{"formula": "WSi3C4", "sg": "Amm2, #38", "case": "-3% isotropic strain within the (001) plane", "xc": "MGGAC", "electronic DOS in a window of about ±0.2 eV centered on the Fermi energy [states/eV per atom]": 0.188}
{"formula": "Ga7P2As2Sb3", "sg": "R3m", "xc": "PET-OMat-S (machine-learned potential)", "mean atomic volume [Å^3/atom]": 25.6}
{"formula": "InAlB2N4", "sg": "I-42m", "xc": "PET-OMAD-S (machine-learned potential)", "remark": "without LO-TO splitting", "ω_max(Γ) [cm^-1]": 908}
{"formula": "Mg2CdTeSe2", "sg": "P2_1, #4", "xc": "DFT-PBEsol", "hole conductivity effective mass (directional harmonic mean) [m₀]": 0.402, "polycrystalline shear modulus in the Voigt-Reuss-Hill approximation [GPa]": 13.44, "isotropic Young's modulus in the Voigt–Reuss–Hill (VRH) scheme [GPa]": 36.63, "highest zone-center phonon frequency of the computed cell [cm^-1]": 282.0, "energy relative to the composition-weighted average of Mg2CdTe3 and Mg2CdSe3 in their Cmc21 forms [meV/atom]": 10.53, "Voigt-Reuss-Hill Poisson ratio ν_VRH": 0.363}